| Formula | Symmetry | System | observed | Theory | Remark | Calculated E_gap [eV] |
|---|---|---|---|---|---|---|
| tetragonal ordered CdS0.5Se0.5 | P-4m2 | - | - | PBE+D3(BJ) | - | 0.78 |
| orthorhombic ordered In0.4Al0.6As0.2Sb0.8 | Imm2 | - | - | PBE0 | - | 1.58 |
| cubic barium zirconium oxide | Pm-3m | initial space group Amm2 | band gap = 5.3 eV (cubic perovskite) | PBE | - | 3.24 |
| monoclinic LuAg2RuO4 | C2/m | - | - | WC | - | 0.00 |
| HfPtSe2Te2 | P2/m | at 1.5 GPa | - | PBE | - | 0.00 |
| SrPBr | I4mm | - | - | revPBE+D3(BJ) | - | 0.00 |
| trigonal ordered CdS0.25Se0.25Te0.5 | P3m1 | - | - | HSE06@PBE | - | 0.81 |
| monoclinic Ga6AlAs6Sb | Cm | +0.8% isotropic strain within the (001) plane | - | HSE06@PBE | - | 0.96 |
| orthorhombic PbHg2ZnTe4 | Pmm2 | +1% (001) biaxial strain, out-of-plane dimension fixed | - | HSE06 | - | 0.69 |
| trigonal Bi6Te5Se | P3m1 | uniaxial strain ε = +1% along [1-100] | - | HSE06@PBE | doubtful: the k-points may have missed a band edge, or a crossing of bands | 0.15 |
| Mo3WS5Se3 | P3m1 | +1.6% biaxial strain in the (0001) plane, other dimensions held | - | HSE06@PBE | - | 1.05 |
| monoclinic ordered TiS1.25Te0.25Se0.5 | Cm | at the lattice parameters of Sn4S5TeSe2 | - | HSEsol | doubtful: a control may not isolate what it is meant to, or may not be quite as described | 0.63 |
| tetragonal ordered Ge0.25Sn0.75O | P4mm | pressure: 3 GPa | - | HSE06@PBE | - | 0.64 |
| Pb3Ti2SnO9 | P4mm | - | - | PBE | - | 1.68 |
| antimony(III) iodide | - | isolated sheet, +0.8% in-plane biaxial strain | - | HSE06@PBE | - | 2.82 |
| trigonal ordered Si0.5Sn0.5 | P3m1 | -0.5% isotropic strain within the (0001) plane | - | PBEsol | - | 0.29 |